{"formula": "Pd", "sg": "Fm-3m", "case": "under [111] uniaxial tensile stress", "xc": "r2SCAN", "remark": "a lower, probably false magnetic state was set aside; past the first instability in r2SCAN", "shortest Pd-Pd distance (among the unstrained crystal's neighbours, at the highest stress) [Å]": 2.65, "longest Pd-Pd distance (among the unstrained crystal's neighbours, at the highest stress) [Å]": 3.26}